At the optB88-vdW//rev-vdW-DF2 level, the reaction Ru(cymene)(chd)* → Ru(cymene)* + chd* on Ru(10-15) precovered with 5.9 O per nm² (1.69 nm² cell, chd: 1,3-cyclohexadiene, cymene: p-cymene) (remark: the same calculation in rev-vdW-DF2 missed its lab check on clean surfaces' barriers; the layer rearranges into a higher form than its reference, and a lower one may exist; an adsorbate's ring lies on the surface, and has nearly left its metal; an adsorbed state may be short-lived; it may split as it lands; the barrier may be far too high, as the path may not begin at the reactant's lowest pose; the search may have missed a lower arrangement of the layer) shows an E<sub>TS</sub> − E<sub>IS</sub>, with the adsorbed reactant as initial state of 0.53 eV.